Calculated properties

We ran RPBE//rev-vdW-DF2 on B31 RhSi (remark: not checked against measurements) and found that its harmonic free energy of formation at 200 °C is -0.793 eV/atom, its harmonic free energy of formation at 300 °C is -0.793 eV/atom and its harmonic free energy of formation at 400 °C is -0.793 eV/atom.
When niccolite (NiAs) (relaxed using the r2SCAN functional) is calculated with DFT-PBEsol (remark: the lattice has imaginary phonons at 295 K in one or more functionals), the ballistic conductance per area (across the (0001) plane) is 1.01 ×10¹⁵ S/m², the ballistic conductance per area (across the (10-10) plane) is 0.907 ×10¹⁵ S/m², the ballistic conductance per area (across the (11-20) plane) is 0.932 ×10¹⁵ S/m² and the ballistic conductance per area (across the (10-11) plane) is 0.922 ×10¹⁵ S/m².